{"formula": "monoclinic HfO2", "sg": "P21/c", "case": "Al on Hf's site next to W on Hf's site, in its lowest form at each charge", "xc": "DD-r2SCAN", "remark": "not checked against measurements", "lowest principal value of the elastic dipole (positive if it expands the crystal) (charge +1, Fermi level at the valence band top) [eV]": -20.8, "middle principal value of the elastic dipole (positive if it expands the crystal) (charge +1, Fermi level at the valence band top) [eV]": -17.3, "highest principal value of the elastic dipole (positive if it expands the crystal) (charge +1, Fermi level at the valence band top) [eV]": -6.5}
{"formula": "MFM capacitor at V = 0 (film: Pca21 Hf0.5Zr0.5O2 (001), both electrodes: W (110))", "case": "8 cation layers thick, ordered alloy, bcc W strained to match the film, abrupt interfaces, single domain, polarization relative to cubic fluorite, 1/2 extra H per outermost cation at the top interface, P pointing toward that interface", "xc": "r2SCAN+rVV10", "remark": "not checked against measurements", "shift of the top interface's electron barrier from the stoichiometric interface's [eV]": -0.18}
{"formula": "GaN(0001), with OH on three in four of the top Ga atoms and H2O on the rest", "case": "reaction O-H* + SiH3(NiPr2) → O-SiH3* + HNiPr2 (first ligand exchange), 1.05 nm² cell", "xc": "rev-vdW-DF2//r2SCAN+rVV10", "remark": "not checked against measurements; other bonds change too; the polar slab has an unscreened field", "reaction energy (from the separated reactants to the separated products) [eV]": -0.52, "reaction energy (from the separated reactants to the adsorbed products, before desorption) [eV]": -0.88, "desorption energy of the gaseous product [eV]": 0.36}
{"formula": "hexagonal BN", "case": "defect pair of a carbon substitutional on boron and antisite nitrogen on the boron sublattice, at the measured lattice, charge 0, C1 symmetry, local vibrational mode: the only one, mainly a stretch of N-C", "xc": "r2SCAN", "remark": "may lie within the host's longitudinal optical band", "isotope shift of the harmonic wavenumber (¹³C in place of ¹²C at the defect's C) [cm-1]": -28.8, "isotope shift of the harmonic wavenumber (¹⁵N in place of ¹⁴N at an N 1.28 Å from the defect's C) [cm-1]": -17.1}